Calculated properties

With PBEsol, we obtain for Hf2ZrAg (P4/mmm) a ρ(300 K) of 33.6 uOhm cm.

Calculations on Ti2RhC (P63/mmc) with PBEsol yield a ρ(300 K) of 15.9 uOhm cm.

Calculations on TaTiRu3Co3 (P4mm) with PBEsol yield a ρ(300 K) of 34.0 uOhm cm.

Calculations on Ti2AuC (R-3m) with PBEsol yield a ρ(300 K) of 43.3 uOhm cm.

With PBEsol, we obtain for WNi3 (P63/mmc) a ρ(300 K) of 35.5 uOhm cm.

Calculations on YTiB4 (Pmmm) (1 + 1 superlattice) with PBEsol yield a ρ(300 K) of 13.7 uOhm cm.

Calculations on Zr4C2AsSe (P-6m2) with r2SCAN yield a ρ(300 K) of 33.1 uOhm cm.

Calculations on SrRh2Sn2 (I4/mmm) with PBEsol yield a ρ(300 K) of 19.1 uOhm cm.

With r2SCAN, we obtain for RhCu4 (I4/mmm) a ρ(300 K) of 10.0 uOhm cm.

With r2SCAN, we obtain for HfZrCS (P63mc) a ρ(300 K) of 15.1 uOhm cm.

With PBEsol, we obtain for Zr3In (P63/mmc) a ρ(300 K) of 64.3 uOhm cm.

Calculations on ZrHf3N4 (I4/mmm) (in the ZrTi3N4 lattice) with PBEsol yield a ρ(300 K) of 6.7 uOhm cm.

Calculations on Mg2PtAg (P4/mmm) with r2SCAN yield a ρ(300 K) of 5.9 uOhm cm.

With PBEsol, we obtain for VMoP2 (Pmc21) (2 + 2 superlattice) a ρ(300 K) of 18.5 uOhm cm.

Calculations on MoIr3 (P63/mmc) with r2SCAN yield a ρ(300 K) of 14.9 uOhm cm.

Calculations on Nb2PtSi2 (Immm) with r2SCAN yield a ρ(300 K) of 26.6 uOhm cm.